1. Ba2Cu2CoO2Se2 (space group I4/mmm): PET-OMat-S (machine-learned potential) (remark: without LO-TO splitting) maximum zone-center phonon frequency (no LO-TO splitting) 387 cm^-1